First-principles data

According to r2SCAN, trigonal Pt2Al3 (P-3m1) (remark: not checked against measurements) has a bulk Sharvin conductance per unit area in the [0001] direction at room temperature of 0.320 ×10¹⁵ S/m².
At the PBEsol on rescaled r2SCAN geometries level, cubic OsAl (Pm-3m) (remark: not checked against measurements) shows a bulk Sharvin conductance per unit area in the [1-21] direction at room temperature of 1.38 ×10¹⁵ S/m².
At the PBEsol + non-self-consistent spin-orbit coupling on rescaled r2SCAN geometries level, cubic AuAl2 (Fm-3m) (remark: not checked against measurements) shows a bulk Sharvin conductance per unit area in the [1-21] direction at room temperature of 0.691 ×10¹⁵ S/m².
According to r2SCAN, cubic Al2Sc (Fd-3m) (remark: not checked against measurements) has a bulk Sharvin conductance per unit area in the [011] direction at room temperature of 0.544 ×10¹⁵ S/m².